Calculated properties

At the DD-PBE0 on HSE06 geometries level, the (B_Si + V_Si) complex in diamond cubic silicon (charge -1, spin 1, about C3v symmetry, nucleus: Si with 4 Si at 2.36 to 2.37 Å, 2.37 Å from the atom with the most spin, mean of 6 alike) (remark: the isotropic part lacks core polarization) shows an A_iso(²⁹Si) of -10.2 MHz and a b(²⁹Si) (A∥ = a + 2b) of -2.24 MHz. According to PBEsol on HSE06 geometries, the (V_C + V_Si) complex in 4H-silicon carbide (4H polytype, charge -1, spin 1/2, on the quasi-cubic site of C and the quasi-cubic site of Si, about Cs symmetry, nucleus: Si with 4 C at 1.81 to 1.91 Å, 3.67 Å from the atom with the most spin, mean of 2 alike) (remark: a mean over unlike nuclei or directions; the isotropic part lacks core polarization) has an A_iso(²⁹Si) of 5.76 MHz and a b(²⁹Si) (A∥ = a + 2b) of -0.16 MHz.